With HSE06@PBE, we obtain for YAlO3 (space group R-3c) a theoretical minimum direct band gap of 7.075 eV. With PBEsol, we obtain for orthorhombic ZrTi2VC4 (space group Pmmm, orthorhombic) ((001)-plane biaxial strain: -3.6%, cell clamped out of plane) a theoretical Eg of 0.00 eV. With SevenNet-0 (machine-learned potential), we obtain for tetragonal Sr2SbTaO6 (space group P4/mmm, tetragonal) (remark: without LO-TO splitting) an ω_max(Γ) of 613 cm⁻¹. Calculations on trigonal ScTiAl2O6 (space group P-3m1, trigonal) with PBE yield a magnetization M of 0.10 Bohr magnetons per atom. Calculations on trigonal ordered MgS0.875Se0.125 (space group P3m1, trigonal) (-1% [1-100] uniaxial strain) with PBE yield an atomic volume of 23.4 A^3/atom. With LAK, we obtain for wurtzite GaBi (space group P6_3mc, hexagonal) (at 2 GPa) a DOS within ~0.2 eV of EF of 0.041 states/eV per atom. Calculations on Ti3PtSi4 (space group Pm) with PBE yield a formation energy of -0.59 eV atom⁻¹. Calculations on cubic CuIn2 (space group Fm-3m, cubic) (lattice parameters set to AuIn2 values) with PBEsol yield a lowest optical phonon frequency at Γ (imaginary shown as negative) of 95.06 cm⁻¹. Calculations on tetragonal Sr2ScNbO6 (space group P4/mmm, tetragonal) with PBEsol yield a formation energy of -3.15 eV atom⁻¹. With PBE, we obtain for monoclinic Ag3Cu3Sn2 (space group Pm, monoclinic) (-1% (001) biaxial strain) a lattice parameter a of 4.892 Å, a b-axis lattice constant of 4.474 Å, a c lattice constant of 6.257 Å, a density of 9.116 g/cm^3, an average nearest-neighbour interatomic distance of 2.725 Å and a distance from copper to the closest atom in its first coordination shell of 2.606 Å. Calculations on trigonal ordered Mg0.5Zn0.5O (space group P3m1, trigonal) (+2% (0001) biaxial strain) with PBE yield an E_strain of 5.721 meV per atom and an average in-plane stress (tensile positive) of 3.688 GPa. Calculations on YFe6Al6 (space group Immm) with PBE yield a magnetization M of 0.77 Bohr magnetons per atom. With PBE, we obtain for PbSiGe2 (space group P3m1) an atomic volume of 27.1 A^3/atom. With PBEsol, we obtain for monoclinic BiSbS3 (space group C2, monoclinic) a lattice parameter a of 9.909 Å, a b-axis lattice constant of 7.445 Å, a c lattice constant of 6.905 Å, a density of 5.821 g/cm^3, an average nearest-neighbour interatomic distance of 2.564 Å and a lattice angle β of the conventional cell of 107.0 deg. With PET-OMat-S (machine-learned potential), we obtain for trigonal In2GaAlAs4 (space group P3m1, trigonal) an elastic stiffness coefficient c44 of 25.84 GPa. Calculations on a sheet of AsSbSTe2 (+3% in-plane biaxial strain) with PBEsol (remark: doubtful) yield an electron affinity of 5.24 eV. Calculations on rhombohedral Mg2SnGeO6 (space group R3, rhombohedral) with rigid-ion Morse (force field) yield an elastic stiffness coefficient c44 of 57.76 GPa, a VRH Poisson's ratio of 0.294, a polycrystalline longitudinal sound velocity of 7.187 km s⁻¹, a polycrystalline transverse sound velocity of 3.885 km s⁻¹ and a θD from the mean sound velocity of 586.5 K. With revPBE, we obtain for trigonal GaAl2PAs2 (space group P3m1, trigonal) (at 1.5 GPa) a theoretical minimum direct band gap of 1.634 eV. Calculations on tetragonal BaSrZr2O6 (space group P4/mmm, tetragonal) with rigid-ion Morse (force field) yield an elastic stiffness coefficient c44 of 75.59 GPa. Calculations on orthorhombic HfRu2IrO8 (space group Pmmm, orthorhombic) (+3% (100) biaxial strain) with PBE yield a longest center-to-vertex distance in the Ir coordination polyhedron of 2.035 Å and a strain along the (100) plane normal of -1.866 %. Calculations on cubic VW (space group Pm-3m, cubic) with PET-OMat-S (machine-learned potential) yield a total energy with respect to the Cmmm structure of -7.03 meV per atom. Calculations on Dion–Jacobson RbLaTa2O7 (+3% (110) biaxial strain) with PET-OMAD-S (machine-learned potential) yield an atomic volume of 16.1 A^3/atom. Calculations on orthorhombic CoPtNi (space group Imm2, orthorhombic) (+1.5% [100] uniaxial strain) with r²SCAN yield a magnetization M of 1.01 Bohr magnetons per atom. With PBEsol, we obtain for LiAlSn2O6 (space group R3) (+2.4% biaxial strain in the (0001) plane) a me* of 0.28 m_e. With r²SCAN, we obtain for Ir2B3 (space group C2/m) an atomic volume of 10.1 A^3/atom. Calculations on GeTaCSn (space group Pmm2) (at 10 GPa) with PBE yield a longest center-to-vertex distance in the Ta coordination polyhedron of 2.045 Å and a relative volume variation of -8.774 %. Calculations on AuGaSe2 (space group P3m1) with PBE yield an atomic volume of 26.8 A^3/atom. Calculations on rhombohedral YInFe2O6 (space group R32, rhombohedral) with SevenNet-0 (machine-learned potential) yield a lowest optical phonon frequency at Γ (imaginary shown as negative) of -146.7 cm⁻¹. With PBE+D3(BJ), we obtain for rhombohedral WSTe (space group R3m, rhombohedral) a formation energy of -0.46 eV atom⁻¹. With LDA, we obtain for Ti (space group Fm-3m) a bulk modulus of 124 GPa. In experiments on Ti (hcp, P63/mmc), the bulk modulus is 110 GPa. With r²SCAN, we obtain for monoclinic MgZnAl4O8 (space group Cm, monoclinic) (+0.75% (001) biaxial strain) a me* of 0.38 m_e. With PBEsol, we obtain for TiNb4N5 (space group Immm) a density of 7.923 g/cm^3, an average nearest-neighbour interatomic distance of 2.145 Å, a lattice parameter a of 3.056 Å, a b-axis lattice constant of 4.321 Å, a c lattice constant of 15.54 Å and a mean bond length between the Ti site and its 6 nearest neighbours of 2.112 Å.